Simulation summary

c-silicon, B_Si–Zn_Si, charge 0, spin 1/2, about Cs symmetry, nucleus: Si with 4 Si at 2.36 to 2.37 Å, 3.81 Å from the atom with the most spin, mean of 2 alike, the lower in isotropic coupling's size of 2 such | HSE06 hybrid DFT (remark: the ground state is unsure; probably depends on the cell's size) | net spin on the atom (in its Voronoi cell): 0.020 electrons | net s spin on the atom (in its PAW sphere): 0.001 electrons | net p spin on the atom (in its PAW sphere): 0.009 electrons
baddeleyite-type hafnium oxide, C_O–V_O, charge -1, spin 1/2, on the O site with 4 Hf at a mean 2.20 Å and the O site with 3 Hf at a mean 2.08 Å, about C1 symmetry, nucleus: Hf with 6 O at 2.03 to 2.24 Å, with the most spin | HSE06 hybrid DFT | net spin on the atom (in its Voronoi cell): 0.325 electrons | net s spin on the atom (in its PAW sphere): 0.007 electrons | net p spin on the atom (in its PAW sphere): 0.009 electrons | net d spin on the atom (in its PAW sphere): 0.138 electrons
4H-silicon carbide (space group P63mc, no. 186), V_C, 4H polytype, charge +1, spin 1/2, on the quasi-cubic site of C, about Cs symmetry, nucleus: Si with 3 C at 1.86 to 1.90 Å, 3.24 Å from the atom with the most spin, mean of 2 alike | DD-PBE0 on HSE06 geometries | net spin on the atom (in its Voronoi cell): 0.142 electrons